crystal & space group & functional & average distance from the Cu site to its first coordination shell [Å] \\
\hline
AlCu$_{3}$Sr$_{2}$ & Cm & DFT-PBEsol & 2.932 \\
Cu$_{2}$STe$_{2}$ & C2/m & DFT-r2SCAN & 2.576 \\
Cl$_{2}$Cu$_{3}$IN & Pm & DFT-r2SCAN & 1.858 \\